Calculated properties

Q: What does PET-OMAD-S (machine-learned potential) give for a S_As center in BaCuAs in No. 109 (1 in 10)?
A: The substitutional energy is -0.95 eV.

Q: What does r²SCAN+D3(BJ) give for Nb substituting for Sn (site 1 of 2) in HfSn2PtSe8 in P3m1 (1 in 6) (remark: doubtful)?
A: The substitutional energy is -1.12 eV.

Q: What does MACE-MPA-0+D3(BJ) (machine-learned potential) give for a Mg_Ti center in cubic perovskite strontium titanium oxide (1 in 7)?
A: The substitutional energy is 5.34 eV.

Q: What does GGA-PBEsol give for Si substituting for Ga in La3Ga in P63/mmc (1 in 6)?
A: The substitutional energy is -0.28 eV.

Q: What does HSE give for a Fe_Ag center in Ti2Ag in No. 139 (1 in 9)?
A: The substitutional energy is 0.29 eV.

Task: estimate the r²SCAN+SOC result for Al substituting for Pb (site 1 of 8) in Pb8S3Se3Te2 in Pm (1 in 16) (remark: doubtful: it includes the strain energy of another functional's geometry).
Answer: substitutional energy -0.29 eV

Q: What does HSE give for La substituting for Mo in A15 Mo3Si in Pm-3n (1 in 24) (remark: doubtful: it includes the strain energy of another functional's geometry)?
A: The substitutional energy is 4.08 eV.

Task: estimate the r²SCAN result for a Li_Pt center (next to 3 Pt and 3 Te) in mitrofanovite Pt3Te4 (1 in 12).
Answer: substitutional energy 0.72 eV

Q: What does N12 give for a Br_Te center (8-fold site) in Ni6SbTe2 in No. 107 (1 in 8) (remark: doubtful: it includes the strain energy of another functional's geometry)?
A: The substitutional energy is 1.72 eV.

Q: What does r²SCAN+SOC give for an I_Se center (next to 4 Cd) in Cd2ZnS2Se in No. 146 (1 in 4) (remark: doubtful: it includes the strain energy of another functional's geometry)?
A: The substitutional energy is 1.64 eV.

Task: estimate the r²SCAN result for Sb substituting for As (site 3 of 4) in In2Ga2Al3As7 in Cm (1 in 14).
Answer: substitutional energy 0.83 eV

Task: estimate the HSE result for P substituting for C (next to 3 Ta and 3 V) in TaNbVC2 in R3m (1 in 14).
Answer: substitutional energy 1.69 eV